Calculated properties

HSE06 on r²SCAN geometries predicts that an In atom (bonded to 6 O; to 5 O without the defect; 3.36 Å from the defect) at an O vacancy with one H 3.7 Å away (charge -1; as H on metal; the missing O was bonded to 1 In and 2 Zn; the metals nearest to the vacant site are Zn at 1.7 Å, In at 1.8 Å, Zn at 1.8 Å, Zn at 3.0 Å and In at 3.4 Å) in In-Zn-O in the amorphous phase (In:Zn at. ratio 2:1) (remark: such values missed their lab check, which had only other elements; a learned potential made the glass; it may ionize in a larger cell; metals trap two of the electrons, and in HSE06 such forms are almost never as stable as charge +1) has a C_Q(¹¹⁵In) of -180 MHz. HSE06 on r²SCAN geometries predicts that an In atom (with a share of the trapped electrons; neighbours O at 2.05, 2.23, 2.25 and 2.27 Å; nearest metal Ga at 2.84 Å; 1.78 Å from the defect) at an O vacancy with one H 2.0 Å away (charge -1; as H on metal; the missing O was bonded to 3 In and 1 Ga; the metals nearest to the vacant site are Ga at 1.8 Å, In at 1.8 Å, In at 2.2 Å, In at 2.4 Å and Ga at 3.8 Å) in amorphous indium gallium zinc oxide with an atomic ratio of In:Ga:Zn = 3:2:1 (remark: such values missed their lab check, which had only other elements; a learned potential made the glass; it may ionize in a larger cell; metals trap two of the electrons, and in HSE06 such forms are almost never as stable as charge +1; the sign means little, as η is near 1) has a C_Q(¹¹⁵In) of -183 MHz and a quadrupolar asymmetry of 0.91.